Calculated properties

HSE gives Ge1 In1 P1 [P3m1] (lattice fixed to that of AlGeP) a threshold energy for strong absorption (10 per micrometer) of 2.805 eV, a reflectivity at 589 nm of 30.24 %, an index of refraction n for 589 nm light of 3.441, an extinction coefficient at 589 nm of 0.080, an index of refraction n for 193 nm light of 2.067 and an extinction coefficient at 193 nm of 3.093. GGA-PBEsol gives Ag2 Rb2 Se4 Zr1 [C222] (at 1 GPa) a threshold energy for strong absorption (10 per micrometer) of 2.542 eV, a reflectivity at 589 nm of 25.71 %, an index of refraction n for 589 nm light of 3.051, an extinction coefficient at 589 nm of 0.132, an index of refraction n for 193 nm light of 2.088 and an extinction coefficient at 193 nm of 1.470. MVS predicts that C1 Si1 [P3m1] (under +0.75% shear between [11-20] and [0001]) has a threshold energy for strong absorption (10 per micrometer) of 5.276 eV, a reflectivity at 589 nm of 19.42 %, an index of refraction n for 589 nm light of 2.576, an extinction coefficient at 589 nm of 0.000, an index of refraction n for 193 nm light of 3.745 and an extinction coefficient at 193 nm of 0.934. Measurements on unstrained C1 Si1 (wurtzite, P63mc) find a refractive index of 2.654. DD-r2SCANH gives As2 Ba3 S8 [P-3m1] ((0001)-plane biaxial strain: +0.75%) a threshold energy for strong absorption (10 per micrometer) of 4.352 eV, a reflectivity at 589 nm of 14.98 %, an index of refraction n for 589 nm light of 2.263, an extinction coefficient at 589 nm of 0.000, an index of refraction n for 193 nm light of 2.914 and an extinction coefficient at 193 nm of 1.022. HSE predicts that Ca1 Cu2 Ge1 S4 [I-42m] has a threshold energy for strong absorption (10 per micrometer) of 3.372 eV, a reflectivity at 589 nm of 18.29 %, an index of refraction n for 589 nm light of 2.494, an index of refraction n for 193 nm light of 2.368 and an extinction coefficient at 193 nm of 1.478. HSE gives C3 In1 N6 Y1 [Cm] a threshold energy for strong absorption (10 per micrometer) of 4.260 eV, a reflectivity at 589 nm of 13.81 %, an index of refraction n for 589 nm light of 2.183, an extinction coefficient at 589 nm of 0.000, an index of refraction n for 193 nm light of 2.474 and an extinction coefficient at 193 nm of 0.880. r²SCAN gives FrK2AgAu2Sb2 [C2/m] a threshold energy for strong absorption (10 per micrometer) of 1.835 eV, a reflectivity at 589 nm of 39.79 %, an index of refraction n for 589 nm light of 4.039, an extinction coefficient at 589 nm of 1.200, an index of refraction n for 193 nm light of 1.248 and an extinction coefficient at 193 nm of 1.267. r²SCAN gives Ag1 C2 K1 [P4_2/mmc] a threshold energy for strong absorption (10 per micrometer) of 3.205 eV, a reflectivity at 589 nm of 12.13 %, an index of refraction n for 589 nm light of 2.069, an extinction coefficient at 589 nm of 0.000, an index of refraction n for 193 nm light of 1.532 and an extinction coefficient at 193 nm of 0.594.